Computed values

## Ni4AuCuSn2 (space group R-3m)
AM05 results
mean density of states in a window of roughly ±0.4 eV centred on EF: 0.546 states/eV per atom

## Hf5Se6Te4 (space group P3m1, #156)
PBE+D3(BJ) results
mean density of states in a window of roughly ±0.4 eV centred on EF: 0.216 states/eV per atom
Hill-averaged shear modulus GH: 24.15 GPa
Hill Young's modulus EH: 58.21 GPa
elastic constant C11: 92.54 GPa
elastic constant C12: 16.77 GPa
elastic constant C13: 11.57 GPa

## NbWS2Se2, atomically thin sheet
DFT (r2SCAN) results
remark: doubtful
mean density of states in a window of roughly ±0.4 eV centred on EF: 0.444 states/eV per atom

## HfTiBN (space group R3m, #160)
DFT-PBE results
mean density of states in a window of roughly ±0.4 eV centred on EF: 0.245 states/eV per atom

## PtZn2 (space group Fm-3m, #225), point defect Cu_{Pt}, 1/8 substitution
DFT-PBE results
mean density of states in a window of roughly ±0.4 eV centred on EF: 0.328 states/eV per atom

## NbMoCN (space group P3m1, #156)
WC results
mean density of states in a window of roughly ±0.4 eV centred on EF: 0.328 states/eV per atom

## Pt3NiAl4 (space group R3, #146), point defect Zn_{Ni}, 1/4 substitution
DFT-PBEsol results
mean density of states in a window of roughly ±0.4 eV centred on EF: 0.150 states/eV per atom

## Nb6AlGa (space group Pm-3)
r²SCAN+rVV10+SOC results
mean density of states in a window of roughly ±0.4 eV centred on EF: 1.175 states/eV per atom

## TaWS4, Cl substituting for S (next to 1 Ta and 2 W) in a sheet, 12.5% Cl
revPBE results
mean density of states in a window of roughly ±0.4 eV centred on EF: 0.265 states/eV per atom

## D022 niobium trialuminide (space group I4/mmm, #139), point defect Pb_{Al} (site 2 of 2), 1/27 substitution
revTPSS results
remark: doubtful: the average over energy may be far from the value at the Fermi level itself, and can even change the other way
mean density of states in a window of roughly ±0.4 eV centred on EF: 0.165 states/eV per atom

## IrPdSi2 (space group Pmm2), Ga substituting for Si (site 4 of 6), 8.33% Ga
DFT-PBE results
mean density of states in a window of roughly ±0.4 eV centred on EF: 0.322 states/eV per atom

## CoNi3Si8 (space group Pm-3m, #221), neutral point defect Co_{Si}, supercell of 24 atoms
DFT-PBEsol results
mean density of states in a window of roughly ±0.4 eV centred on EF: 0.364 states/eV per atom
spin polarization around the Fermi energy: -18.28 %
total spin moment per cell: 1.644 μ_B
largest local spin magnetic moment μ_spin: 1.158 μ_B

## Ga3AsSb2 (space group P3m1), Ge substituting for As, 1 in 4
revPBE results
mean density of states in a window of roughly ±0.4 eV centred on EF: 0.150 states/eV per atom

## CuAl2SiN4 (space group P-6m2, #187), point defect Ag_{Cu}, 1/4 substitution
DFT-PBEsol results
mean density of states in a window of roughly ±0.4 eV centred on EF: 0.157 states/eV per atom

## PtCu3Al6 (space group P3m1, #156), neutral point defect Al_{Cu} (site 2 of 3), supercell of 30 atoms
DFT (r2SCAN) results
mean density of states in a window of roughly ±0.4 eV centred on EF: 0.248 states/eV per atom

## W3Au5 (space group Im-3m)
DFT (r2SCAN) results
mean density of states in a window of roughly ±0.4 eV centred on EF: 0.937 states/eV per atom

## Li3Cu2O4 (space group C2/m, #12), neutral point defect N_{i}, supercell of 27 atoms
DFT-PBEsol results
mean density of states in a window of roughly ±0.4 eV centred on EF: 0.215 states/eV per atom
spin polarization around the Fermi energy: 42.66 %
total spin moment per cell: 1.961 μ_B
largest local spin magnetic moment μ_spin: 0.349 μ_B

## Nb2WMoSe8 (space group Pmm2, #25)
rev-vdW-DF2 results
mean density of states in a window of roughly ±0.4 eV centred on EF: 0.565 states/eV per atom

## shandite-type Ni3In2S2, neutral point defect V_{In} (6-fold site), supercell of 28 atoms
DFT-PBE results
mean density of states in a window of roughly ±0.4 eV centred on EF: 0.507 states/eV per atom

## α-WB (space group I41/amd), (110) surface, 4.4 Å film
rev-vdW-DF2 results
mean density of states in a window of roughly ±0.4 eV centred on EF: 0.440 states/eV per atom

## InMo (space group Pm-3m, #221)
DFT (r2SCAN) results
mean density of states in a window of roughly ±0.4 eV centred on EF: 1.101 states/eV per atom
Hill-averaged shear modulus GH: 47.14 GPa
Hill Young's modulus EH: 128.8 GPa
alloy formation energy referenced to the Im-3m phases of molybdenum and indium: 561.7 meV atom⁻¹

## La2H5 (space group I41/amd, #141), point defect F_{H} (14-fold site), 10% F-doped
revPBE results
mean density of states in a window of roughly ±0.4 eV centred on EF: 0.175 states/eV per atom

## B2 MnPd, neutral point defect V_{Mn}, supercell of 32 atoms
DFT (r2SCAN) results
mean density of states in a window of roughly ±0.4 eV centred on EF: 0.429 states/eV per atom
spin polarization around the Fermi energy: -2.77 %
total spin moment per cell: 4.431 μ_B
largest local spin magnetic moment μ_spin: 4.193 μ_B

## W4MoN5 (space group Amm2), Zr substituting for W (site 3 of 4), 25% Zr
WC results
mean density of states in a window of roughly ±0.4 eV centred on EF: 0.410 states/eV per atom